Task: estimate the HSE06@PBE result for CuPt-type In0.5Ga0.5P (11-20) (10.0-Å-thick slab).
Answer: ionization potential 5.6 eV